1. interstitial H in the near-interface region of the Si3N4/GaN(1-100) system, 1.3 Å deep in the amorphous Si3N4 measured from interface #2, number of bonds: 1 to N for charge +1 e, 1 to Si for charge -1 e: HISS (remark: one site in one model; shallow levels aren't counted; its depth differs with its charge) stable charge across the gap of GaN 1 e
2. Si on Ga's site near the interface of Al2O3 on GaN(0001), 6.1 Å into the GaN from interface 1, the Ga face, (0001), of GaN against Al2O3: r2SCAN (remark: one site in one model; shallow levels aren't counted) stable charge across the gap of GaN 1 e
3. interstitial H near the interface of SiO2 on GaN(1-100), 2.1 Å into the amorphous SiO2 from interface 1, bonded to 1 O at charge +1, bonded to 1 Ga at charge -1: HSE06 (remark: one site in one model; shallow levels aren't counted) stable charge across the gap of GaN 1 e